First-principles data

* Cr4V3Nb [P4/mmm, no. 123]: r2SCAN meta-GGA Im ε_inter at ħω = 3 eV 31, Im ε_inter at ħω = 5 eV 11
* Fe4VHf3 [P4/mmm, no. 123]: r2SCAN meta-GGA mean interband ε″ (800–2500 nm) 29
* PbFCl-type YSF: r2SCAN meta-GGA per-atom electron population of the occupied Y(4d) states 1.5, occupied Y 4d band center relative to the valence band maximum -3.83 eV, per-atom electron population of the occupied S(3p) states 4.7, occupied S 3p band center relative to the valence band maximum -1.81 eV, per-atom electron population of the occupied F(2p) states 5.6, occupied F 2p band center relative to the valence band maximum -5.82 eV
* monoclinic NbAlO4 [C2/m, no. 12]: r2SCAN meta-GGA shear elastic modulus 82.4 GPa, modulus of elasticity 216 GPa, negative ratio of transverse to axial strain 0.31, calculated density 4.33 g cm⁻³, bulk modulus under hydrostatic loading 192 GPa, AU 0.44
* Al2Au2Nd [P4/nmm, no. 129]: r2SCAN meta-GGA unscreened plasma frequency 5.23 eV, rms band velocity at the Fermi level 6.78 ×10⁵ m/s, ρ·λ 12.9 ×10⁻¹⁶ Ω m², plasma frequency along the direction where it is lowest 4.21 eV, maximum plasma frequency 5.67 eV, resistivity scaling figure of merit ρλ for the best axis 11.1 ×10⁻¹⁶ Ω m²
* AlSbI6 [C2/m, no. 12]: r2SCAN+rVV10 absolute value of the nuclear quadrupole coupling constant of antimony 275 MHz, highest Sb NQR frequency 76.7 MHz
* Zn6CuLi [Pmm2, no. 25]: r2SCAN meta-GGA reflectance at a wavelength of 450 nm 72 %, reflectance at a wavelength of 550 nm 64 %, reflectance at a wavelength of 633 nm 52 %, reflectance at a wavelength of 650 nm 50 %
* Ga5MgSc4 [P4/mmm, no. 123]: r2SCAN meta-GGA bulk modulus B0 76 GPa
* Sn5Co2 [C2/c, no. 15]: r2SCAN meta-GGA reflectance at a wavelength of 450 nm 59 %, reflectance at a wavelength of 550 nm 58 %, reflectance at a wavelength of 633 nm 57 %, reflectance at a wavelength of 650 nm 56 %
* Pd2La2AsP [P-6m2, no. 187]: r2SCAN meta-GGA Im ε_inter at ħω = 3 eV 11, Im ε_inter at ħω = 5 eV 8.3
* LiPbYCl6 [P-31c]: r2SCAN+rVV10 V/N 26 Å³/atom
* Ga2SrBaGe2 [P-3m1, no. 164]: r2SCAN meta-GGA nearest-neighbour Ga–Ge distance 2.51 Å, nearest-neighbour Sr–Ge distance 3.29 Å, nearest-neighbour Ba–Ga distance 3.41 Å
* MnZn4Te4Se [I-4, no. 82]: r2SCAN+rVV10 second-order elastic constant C11 76.7 GPa, second-order elastic constant C12 37.6 GPa, second-order elastic constant C13 43.2 GPa, second-order elastic constant C33 71.9 GPa, second-order elastic constant C44 29.8 GPa, second-order elastic constant C66 24.4 GPa
* α-PbGe4O9: r2SCAN shifted to the HSE06 gap+SOC refractive index perpendicular to the c axis at 589 nm 1.95, refractive index at 589 nm for light polarized along c 1.90 [lab value: PbGe4O9 (otjisumeite): refractive index = 1.943 (single crystal, at 589 nm, greatest principal value)]
* LaCaBa2 [P4mm, no. 99]: r2SCAN meta-GGA calculated band gap Eg 0.0 eV
* InAu6Y [Pmm2, no. 25]: r2SCAN meta-GGA ratio of absorption cross-section to particle volume for a small sphere suspended in water at wavelengths of 400 to 700 nm 20 μm²/μm³, ratio of absorption cross-section to particle volume for a small sphere suspended in water at wavelengths of 700 to 1350 nm 3.5 μm²/μm³
* CaRhZn11 [C2/m]: r2SCAN meta-GGA energy width ΔE of the hyperbolic window 0.00 eV, mean interband ε″ (800–2500 nm) 60
* SnBa2SbS5 [Cmc2_1, no. 36], 119Sn Mössbauer resonance: r2SCAN+rVV10 Sn Mössbauer shift δ (w.r.t. CaSnO3 or SnO2) 2.23 mm/s, quadrupole splitting (QS) at the Sn site 0.88 mm/s, EFG tensor eigenvalue Vzz for Sn -9.54 ×10²¹ V/m², EFG asymmetry parameter η at the Sn site 0.86
* Cu5Zn3 [P4/mmm]: r2SCAN meta-GGA heat of formation -0.1 eV atom⁻¹
* Cr3Mo2W [Cmmm, no. 65]: r2SCAN meta-GGA V/N 14 Å³/atom
* FeNi2Na2O6 [C2/m, no. 12]: r2SCAN+U avg. Bader vol. (Na) 8.0 Å^3, avg. Bader vol. (Ni) 7.7 Å^3, avg. Bader vol. (Fe) 6.9 Å^3, avg. Bader vol. (O) 13.4 Å^3
* VCs3O2S2 [Imm2, no. 44]: r2SCAN+rVV10 hole effective mass along b 1.6 mₑ, hole effective mass along c 3.5 mₑ, mh* along a 4.8 mₑ
* Ba2Bi4Sb [I4/mmm]: r2SCAN+rVV10 (remark: metallic, and in good metals electrons carry most of the heat) B/G 2.49, longitudinal acoustic velocity 2.77 km/s, sound velocity vT (shear mode) 1.42 km/s, mean sound velocity vm 1.59 km/s, T_Debye 143 K, minimum lattice thermal conductivity κ_min 0.28 W/(m·K)
* Sn3AlAg4Sr2 [P-4m2, no. 115]: r2SCAN meta-GGA Fermi-level density of states g(EF) in the presence of SOC 0.41 per eV per atom